Crystal; Symmetry; Theory; Result
Na2LaHoTe4; P2/m; r2SCAN+rVV10; "Ho–Te nearest-neighbor distance 3.08 Å; Na–Te nearest-neighbor distance 3.18 Å; La–Te nearest-neighbor distance 3.20 Å"
Pd3 Pt4 W2; No. 12; r2SCAN; "Pd–Pt nearest-neighbor distance 2.70 Å; W–Pd nearest-neighbor distance 2.71 Å; W–Pt nearest-neighbor distance 2.71 Å; shortest Pt–Pt bond length 2.75 Å"
Co2 F7 K1 Tl2; No. 5; r2SCAN+U; "Co–F nearest-neighbor distance 2.02 Å; Tl–F nearest-neighbor distance 2.72 Å; K–F nearest-neighbor distance 2.84 Å"
Cl6 Cr1 Ga1 In2; No. 148; r2SCAN+U+rVV10; "Cr–Cl nearest-neighbor distance 2.36 Å; Ga–Cl nearest-neighbor distance 2.91 Å; In–Cl nearest-neighbor distance 3.12 Å"
Cr30 P19 Zr2; No. 174; r2SCAN; "Cr–P nearest-neighbor distance 2.30 Å; Zr–P nearest-neighbor distance 2.76 Å"
Au1 Ca1 La1; No. 107; r2SCAN; "La–Au nearest-neighbor distance 3.16 Å; Ca–Au nearest-neighbor distance 3.17 Å"
Cs6CdO4; P63mc; r2SCAN+rVV10; "Cd–O nearest-neighbor distance 2.19 Å; Cs–O nearest-neighbor distance 2.79 Å"
Ce1 Cs3 S6 Sc2; No. 12; r2SCAN+rVV10; "Sc–S nearest-neighbor distance 2.64 Å; Ce–S nearest-neighbor distance 2.83 Å; Cs–S nearest-neighbor distance 3.35 Å"
Ga2 La8 O19 Ti2; No. 6; r2SCAN; "Ga–O nearest-neighbor distance 1.76 Å; Ti–O nearest-neighbor distance 1.78 Å; La–O nearest-neighbor distance 2.36 Å"
Cs3SrPb2Cl9; P-3m1; r2SCAN+rVV10; "Sr–Cl nearest-neighbor distance 2.81 Å; Pb–Cl nearest-neighbor distance 2.82 Å; Cs–Cl nearest-neighbor distance 3.95 Å"
Ag1 Ga1 Mg1; No. 187; r2SCAN; "Ag–Ga nearest-neighbor distance 2.60 Å; Mg–Ag nearest-neighbor distance 3.02 Å"
SrCuTeO6; P312; r2SCAN; "Te–O nearest-neighbor distance 1.92 Å; Cu–O nearest-neighbor distance 1.93 Å; Sr–O nearest-neighbor distance 2.53 Å"